Simulation summary

Compound; Symmetry; System; expt.; Method; Result
Ba2BiInSe5; Cmc21; r2SCAN+rVV10 optimized structure; optical gap = 1.4 eV (powder, 298 K, diffuse reflectance); DD-RSH-CAM with spin-orbit coupling; calculated band gap 1.91 eV
Fe2Ge3; P-4c2; -; -; HSE06; average volume per atom 14.9 Å3/atom